amorphous InGaO_x (In/Ga = 1/5), Ga atom (with a share of the trapped electrons; neighbours O at 1.90, 1.90 and 1.94 Å; nearest metal Ga at 2.65 Å; 1.55 Å from the defect) at an O vacancy (charge 0; the missing O was bonded to 3 Ga; nearest metals Ga at 1.5 Å, Ga at 1.6 Å, Ga at 2.1 Å, Ga at 3.3 Å and Ga at 3.4 Å)
functional: LAK ΔSCF on r²SCAN geometries
remark: not checked against measurements; a learned potential made the glass
ΔE_B(Ga 2p) with respect to the pristine-film Ga average: -0.19 eV

non-crystalline Ga2O3, Ga atom (with a share of the trapped electrons; neighbours O at 1.83, 1.92 and 1.96 Å; nearest metal Ga at 2.51 Å; 1.61 Å from the defect) at an O vacancy (charge 0; the missing O was bonded to 3 Ga; nearest metals Ga at 1.6 Å, Ga at 1.6 Å, Ga at 2.7 Å, Ga at 3.1 Å and Ga at 3.6 Å)
functional: LAK ΔSCF on r²SCAN geometries
remark: not checked against measurements; a learned potential made the glass
ΔE_B(Ga 2p) with respect to the pristine-film Ga average: -0.91 eV

amorphous InGaZnO4 capped with amorphous SiO2, Ga atom (bonded to 4 O at 1.84 to 1.97 Å; 2.0 Å from the defect's centre; 2.4 Å into the amorphous InGaZnO4 from the interface) at an O vacancy (charge +2; 2.2 Å into the amorphous InGaZnO4 from the interface) in a stack
functional: r²SCAN ΔSCF on HSE06 geometries
remark: atoms' shifts narrowly missed their lab check; one small model of the interface; includes a wider rearrangement of the stack; an unsure alignment; the defect has rebonded away from its first site
Ga 2p binding energy shift relative to the average inside the defect-free amorphous InGaZnO4: 0.24 eV

a-In–Ga–Zn–O with cation ratio In:Ga:Zn = 1:2:1, Ga atom (neighbours O at 1.91, 1.95, 2.00 and 2.06 Å; H at 1.67 Å; nearest metal Zn at 2.90 Å; 1.67 Å from the defect) at an O vacancy holding two H (charge +2; as one H on metal and a hydroxyl; the missing O was bonded to 1 In, 1 Ga and 1 Zn; nearest metals Zn at 1.9 Å, Ga at 2.1 Å, In at 2.9 Å, Ga at 3.3 Å and Ga at 3.3 Å)
functional: r²SCAN ΔSCF
remark: not checked against measurements; a learned potential made the glass; without the cell's charged background, about 0.2 eV higher per unit of positive charge
ΔE_B(Ga 2p) with respect to the pristine-film Ga average: 0.13 eV